First-principles data

Fe₄CoPt₃ (space group P4/mmm), lattice fixed to that of Fe₄CoNi₃ by PBEsol -> mean NN distance 2.415 Å, Pt-site bond length averaged over the 12 nearest neighbours 2.517 Å
BaCa₃O₄ (space group Pm3̄m), lattice fixed to that of SrCa₃O₄ by HSE06 -> mean NN distance 2.456 Å, Ba-site bond length averaged over the 6 nearest neighbours 2.456 Å